Computed values

Calculations on the reaction O-[C4H12NSi]* + MoCl5 → O-MoCl4* + [C4H12NSi]Cl at a full inhibitor layer of bis(dimethylamino)dimethylsilane (bound by SiMe2(NMe2)2 + H* → SiC4H12N* + C2H7N; 0.7 per nm²) on methylated amorphous SiO2 (a model of SiOCH), with 2.8 Si-CH3 and 1.4 OH per nm² (1.45 nm² cell, gas at 10 Pa) with transition-state theory on optB88-vdW//r²SCAN+rVV10 (remark: not checked against measurements; one patch of a glass that a learned potential made; the adsorbed precursor is ionized, so this holds only at about one per cell; the slab may have a lower form; with estimated vibrations) yield a log10 of the net rate per site in s⁻¹ at 250 °C, for this reaction in the absence of competing ones of -18.1, a log10 of the net rate per site in s⁻¹ at 400 °C, for this reaction in the absence of competing ones of -14.3 and a log10 of the net rate per site in s⁻¹ at 550 °C, for this reaction in the absence of competing ones of -11.8.